Calculated properties

HSE06@PBE gives orthorhombic aluminum tantalate (space group Pbcn) a theoretical smallest direct gap of 5.325 eV.
HSE06@PBE predicts that orthorhombic Ge2N2O (space group Cmc2_1) (-1.2% uniaxial strain along [001]) has a theoretical smallest direct gap of 4.175 eV.
HSE06@PBE predicts that rhombohedral BaHgO2 (space group R-3m) (+1.6% uniaxial strain along [1-100]) has a theoretical smallest direct gap of 4.172 eV.
r²SCAN+rVV10 gives wurtzite ZnO (space group P63mc) a theoretical smallest direct gap of 1.192 eV. Experimentally, ZnO (P63mc) has a band gap of 3.2 eV (wurtzite).